First-principles data

| Compound | Case | Method | Remark | Equilibrium trap charge state with E_F at E_v of a-Al2O3 [e] | Stable charge q with the Fermi energy at the amorphous Al2O3 conduction-band edge [e] |
|---|---|---|---|---|---|
| near-interfacial O_i defect in an a-Al2O3/a-SiO2 stack | 5.6 Å past interface 1 into the amorphous SiO2, for q = +1 bound to 1 O + 1 Si, for q = -2 bound to 2 Si | HSE06 | one site in one model; shallow levels aren't counted | 1 | -2 |